Computed values

rev-vdW-DF2 gives HfSSe (P3m1) (-1.2% biaxial strain in the (0001) plane) (remark: without LO-TO splitting) a maximum zone-center phonon frequency (no LO-TO splitting) of 303 1/cm.